formula, symmetry, theory, result
SrCaCo2O5, #47, r²SCAN, largest atomic moment 2.55 μB; magnetisation 0.00 T; lead of parallel spins over the best other order -254 meV per magnetic atom
wolframite-type iron(II) molybdate, -, r²SCAN, largest atomic moment 3.63 μB; magnetisation 0.73 T; size of the spin polarisation at Fermi level 100 %; lead of parallel spins over the best other order 18 meV per magnetic atom